## ScY$_{2}$Al (space group P4/mmm, no. 123)
GGA-PBEsol results
ρ$_{0λ}$ averaged over transport directions: 16.98 10⁻¹⁶ Ω m²
ρλ figure of merit for basal-plane transport: 18.26 10⁻¹⁶ Ω m²
ρλ product along [001]: 14.90 10⁻¹⁶ Ω m²
ν$_{H}$: 0.289
longitudinal acoustic velocity (polycrystalline average): 4.710 km/s
polycrystalline shear wave velocity: 2.564 km/s

## NbIr2Cu (space group I4/mmm)
GGA-PBEsol results
ρ$_{0λ}$ averaged over transport directions: 9.000 10⁻¹⁶ Ω m²
ρλ figure of merit for basal-plane transport: 11.50 10⁻¹⁶ Ω m²
ρλ product along [001]: 6.271 10⁻¹⁶ Ω m²
ν$_{H}$: 0.322
longitudinal acoustic velocity (polycrystalline average): 5.247 km/s
polycrystalline shear wave velocity: 2.691 km/s